Simulation summary

HISS predicts that the point defect Cu(Hf) in monoclinic HfO2 (net spin 2 μB at charge -1 and 1 μB at charge -2, in a metastable form at charge -2) (remark: the spin is unsure; the host also self-traps holes; such values missed their lab check) has a photoluminescence linewidth at 0 K for recombination of a valence-band hole with the defect in charge state -2 of 0.51 eV.